DFT results

HSE06+D3(BJ) predicts that near-interface V_S, amorphous HfO$_{2}$ on 1L MoS$_{2}$ (1.5 Å into the 2D MoS$_{2}$ monolayer from interface 2, 3 Mo nearest neighbours) (remark: one site in one model) has a net spin moment (charge state 0) of 0.00 μB and a shortest distance across the vacancy, Mo-Mo (charge state 0) of 3.06 Å.
HSE06 (relaxed in HSE06) predicts that interstitial O in a non-crystalline In-Ga-Zn mixed oxide (In:Ga:Zn = 3:1:2 by moles of metal) (at a site where it rests at charge 0 as a peroxide ion, with O bonded to Ga at 1.86 Å, In at 2.27 Å, and O bonded to Zn at 2.02 Å, In at 2.32 Å, Fermi level at the conduction band minimum, against ½O2) (remark: a learned potential made the glass; not checked against measurements, and a related check on crystals missed; one site in one model) has a formation energy (charge 0) of 0.71 eV, a formation energy (charge -1) of 0.66 eV and a formation energy (charge -2) of -0.31 eV.
transition-state theory with Eckart tunneling on ωB97M-V//ωB97X-D3(BJ) predicts that the reaction of Zn(CH$_{3}$)$_{2}$ with CH$_{3}$OH to form Zn(CH$_{3}$O)(CH$_{3}$) and CH$_{4}$ in the gas phase (remark: this method missed its lab check on rates) has a log10 of the reaction probability per collision (100 °C, high-pressure limit) of -12.9, a log10 of the reaction probability per collision (200 °C, high-pressure limit) of -11.1, a log10 of the reaction probability per collision (300 °C, high-pressure limit) of -9.9 and a log10 of the reaction probability per collision (400 °C, high-pressure limit) of -9.0.
LAK ΔSCF on r2SCAN geometries predicts that an O atom (neighbours Ga at 1.81 Å (which has 4 O), Zn at 1.88 Å (4 O), Zn at 1.91 Å (4 O); 2.96 Å from the defect) at an O vacancy (charge +2; the missing O was bonded to 1 Ga and 3 Zn; nearest metals Zn at 2.0 Å, Zn at 2.5 Å, Zn at 2.7 Å, Ga at 2.8 Å and Ga at 3.1 Å) in amorphous In-Ga-Zn-O (In:Ga:Zn = 1:3:6) (remark: not checked against measurements; a learned potential made the glass; includes a lasting rearrangement of the glass; without the cell's charged background, about 0.2 eV higher per unit of positive charge) has a core-level O 1s binding-energy shift (relative to its element's mean in the defect-free film) of -0.41 eV.